At the r2SCAN level, cubic CsAlO₂ [Fd-3m, no. 227] shows a mass per unit volume of 4.75 g/cm³, a ΔE vs. competing phases of -162 meV/atom and a crystal binding energy relative to isolated atoms of 5.26 eV per atom.